* amorphous InGaZnO4 of low density (5.53 g/cm³), Ga atom (bonded to 4 O at 1.79 to 1.90 Å), defect-free, quenched sample 3: HSE06 on r2SCAN geometries (remark: such values missed their lab check; a learned potential made the glass) quadrupole coupling C_Q of ⁷¹Ga -17.6 MHz